{"compound": "Zn5CaO6", "space_group": "P3m1, trigonal", "system": "neutral vacancy on the zinc sublattice (V_{Zn}) (site 3 of 5), 36-atom simulation cell", "method": "r2SCAN+D3(BJ)-ATM", "remark": "doubtful: the moment doesn't fit the electron count, so bands are partly filled on this k-mesh", "calculated widest gap near the Fermi level [eV]": 1.454, "calculated gap between filled and empty levels [eV]": 0.000}